DFT results

[PBEsol on rescaled r2SCAN geometries (VASP)] SiC (space group P63mc), interstitial Li at the double Shockley stacking fault (6,2) on (0001), 4H polytype, Zhdanov numbers counted towards the Si face, charge +1 (remark: not checked against measurements; uncertain by about 0.01 eV from the potential step across the fault): ΔE_seg (most stable site in or adjacent to the polar fault vs. the side where the guest is lower in energy, < 0 if bound) = 0.013 eV